DFT results

- TiSi2 (Cmcm), interstitial Ti, in an open site, not as a dumbbell, lowest such form found: r2SCAN + dilute-defect thermodynamics with r2SCAN vibrations (remark: not checked against measurements) log10 of the equilibrium concentration per lattice site at 400 °C (stoichiometric crystal) -40.0, log10 of the equilibrium concentration per lattice site at 400 °C (0.2 at.% excess Si) -44.3, log10 of the equilibrium concentration per lattice site at 400 °C (0.2 at.% excess Ti) -31.6